DFT (r2SCAN) predicts that the (001) surface of Hf2Cu2Ga3 [I4/mmm] has a work function of 3.90 eV.
DD-RSH-CAM with spin-orbit coupling predicts that MoTeSe [P-3m1] has a computed band gap of 0.86 eV.
DFT (r2SCAN) predicts that Hf3FeN [Cmcm] has an energy of formation of -0.89 eV/atom.
DFT (r2SCAN) gives La2Pt7Al12 [P-6] a shear modulus of 55 GPa and a Young's modulus of 146 GPa.
DFT (r2SCAN) predicts that La5Ru19As12 [P-62m] has a volume of 16.8 Å³/atom.
DFT (r2SCAN) predicts that trirutile iron tellurate has a largest atomic moment of 3.90 μB, a magnetisation of 0.00 T and a lead of parallel spins over the best other order of -128 meV per magnetic atom. Measurements on it find an ordered moment of 4.19 μB (for Fe, 4.2 K).
DFT (r2SCAN) gives InIrO4(11-1) surface [P21/c] a surface energy of 1.10 J/m2.
r2SCAN+D4 predicts that SbSe2 [R-3m] has a net moment of 0.00 μB/atom.
DFT (r2SCAN) predicts that La2Ru3Ga9(310) surface [Cmcm] has a work function of 3.56 eV.
DFT (r2SCAN) gives FeCo4 [R-3m] (elements: metals) an energy of the cheapest swap of two unlike atoms of -0.05 eV.
DFT (r2SCAN) predicts that the (102) surface of MgZn3Te4 [I-42m] has a surface energy of 0.33 J/m2.
DFT (r2SCAN) gives Hf2Te [P63/mmc] a shear modulus of 66 GPa and a Young's modulus of 164 GPa.
r2SCAN+rVV10 predicts that Zr5GeSb3 [P63/mcm] has a density of 7.86 g/cm³, an energy above competing phases of -28 meV/atom, a cohesive energy of 5.63 eV/atom and a states at Fermi level of 0.48 per eV per atom.
DFT (r2SCAN) gives smithsonite (zinc carbonate) an energy of formation of -1.57 eV/atom. When ZnCO3 (R-3c) is measured, the formation enthalpy is -817 kJ/mol (smithsonite, 298.15 K).
DFT (r2SCAN) gives a neutral copper vacancy in AgCuHgSiSe4 [I-4] (μ_Cu at the Cu-rich limit) a defect formation energy of 0.23 eV.
hybrid DFT (HSE06) gives CdIn2SnAs4 [I-42m] a computed least direct gap of 0.34 eV.
DFT (r2SCAN) predicts that Ba2CoZr3F20 [P1] (remark: the magnetic order is undecided) has a net moment of 0.19 μB/atom.
DFT (r2SCAN) predicts that GaZr3N2 [P63/mmc] has a net moment of 0.00 μB/atom.
DFT (r2SCAN) predicts that AgCd2AlO4(110) surface [Pmn21] has an ionization energy of 5.88 eV.
DFT (r2SCAN) gives ZnGeTeO6 [P312] a density of 6.19 g/cm³, an energy above competing phases of 9 meV/atom and a cohesive energy of 4.17 eV/atom.
rev-vdW-DF2 gives BiSb7(PO4)8 [Cm] a density of 4.61 g/cm³ and an energy above competing phases of 3 meV/atom.
DFT (r2SCAN) predicts that the (-131) surface of CaMg8Zn15S24 [P1] has a surface energy of 0.53 J/m2.
hybrid DFT (HSE06) predicts that Ba3In2O5Cl2 [I4/mmm] has a computed band gap of 2.93 eV.
DFT (r2SCAN) predicts that Ba3Al2Si2(001) surface [Immm] (remark: on (001), next to Ba and Si) has a barrier to splitting gaseous N2 in r2SCAN of 0.60 eV.